[DFT (PBEsol)] a-SiO2 terminated by OH at an areal density of 4.1 nm⁻², band of the antisymmetric Si-O stretch of O bonded to two Si (the lower in wavenumber of 2 such; one mode per cell) at the reacting site after the step O-H* + O-SiMe2(NMe2)* → (O)2SiMe2* + HNMe2 (earlier: SiMe2(NMe2)2 binds at O-H and loses NMe2 as HNMe2), 1.5 nm² per periodic cell (remark: not checked against measurements; one small patch, and a learned potential made the glass; the product may have lower forms): infrared intensity (per cell, field normal to the surface) = 8.2 km/mol